DFT-PBEsol gives ZnMgS₂ in Pmc2₁ an energy relative to the R3m phase of -9.11 meV per atom.